Simulation summary

When an O atom (of a hydroxyl; neighbours Zn at 2.02 Å (which has 4 O), Ga at 2.03 Å (5 O), In at 2.30 Å (6 O); H at 0.971 Å; 0.97 Å from the defect) at interstitial H (charge +1; as a hydroxyl; nearest metals Ga at 2.4 Å, In at 2.5 Å, Ga at 2.5 Å, Zn at 2.6 Å and Ga at 2.9 Å) in amorphous In-Ga-Zn-O (In:Ga:Zn = 2:2:1) is calculated with HSE06 ΔSCF on r2SCAN geometries (remark: a learned potential made the glass; without the cell's charged background, about 0.2 eV higher per unit of positive charge), the ΔBE(O 1s) relative to the O mean in the defect-free film is 1.84 eV. When gaseous CBr3I⁻ (doublet, anion of: tribromoiodomethane) is calculated with ωB97X-D3(BJ), the zero-point energy correction is 0.155 eV, the harmonic frequency of the softest vibrational mode is 55 cm-1 and the highest harmonic vibrational frequency is 689 cm-1. When Co(acac)2 adsorbed on Al/Co-terminated CoAl(110) precovered with 4.4 C2H5 per nm² (1.6 nm² cell, acac: acetylacetonate) is calculated with RPBE//rev-vdW-DF2 (remark: the same calculation in rev-vdW-DF2 missed its lab check on clean surfaces; it binds differently on the clean surface), the change in adsorption energy relative to the clean surface (positive = weaker binding) is -0.04 eV. We ran ωB97M-V without VV10//ωB97X-D3(BJ) on gaseous GaMe2Cl (name: chlorodimethylgallium) (remark: not checked against measurements) and found that its mean electronic polarisability at zero frequency is 10.2 Å3. We ran LAK on r2SCAN geometries on a Zn atom (bonded to 4 O; 3.85 Å from the defect) at interstitial H (charge -1; as H on metal; nearest metals Ga at 1.7 Å, Ga at 1.8 Å, Ga at 2.5 Å, In at 2.8 Å and Ga at 3.2 Å) in a-InGaZnO4 obtained at a quenching rate of 270 K ps⁻¹ (remark: such values missed their lab check; a learned potential made the glass; usually not the lowest form at this charge; includes a lasting rearrangement of the glass) and found that its ⁶⁷Zn quadrupolar coupling constant C_Q is -32.6 MHz. When MgCp2 adsorbed on Si(111), with one CH3 on each top Si atom (coverage 0.87 per nm², intact) is calculated with r2SCAN+rVV10 (remark: not checked against measurements), the electronic adsorption energy ΔE_ads, exothermic negative is -0.37 eV. When the gas-phase electron-impact dissociative ionization SiFBr3 + e⁻ → Br⁺ + SiFBr2 + 2e⁻ is calculated with CCSD(T)//ωB97X-D3(BJ) (remark: not checked against measurements), the thermodynamic threshold energy at 0 K is 15.60 eV. We ran transition-state theory on r2SCAN+rVV10 on the reaction SiH2(NEt2)2 → C8H21N2Si* + H* (by C-H scission; SiH2(NEt2)2 = bis(diethylamino)silane) at a full inhibitor layer of aniline (bound by aniline → C6H6N* + ½ H2; 2.6 per nm²) on clean Mo(110) (1.54 nm² cell, gas at 10 Pa) (remark: not checked against measurements; assumes that the H is carried off; with estimated vibrations) and found that its base-10 logarithm of the per-site net rate in s⁻¹ at 150 °C, assuming no competing reactions is -24.6, its base-10 logarithm of the per-site net rate in s⁻¹ at 250 °C, assuming no competing reactions is -20.6 and its base-10 logarithm of the per-site net rate in s⁻¹ at 350 °C, assuming no competing reactions is -17.8.